DFT results

When PH3 adsorbed on RhAl(110) exposing both Al and Rh atoms is calculated with rev-vdW-DF2, the nearest-neighbour P_ads–Rh_surf distance is 2.27 Å and the maximum P–H bond distance in the adsorbate is 1.43 Å.